DFT results

## Pd3Zn (space group Pm-3m)
LDA results
atomic volume: 13.8 Å3/atom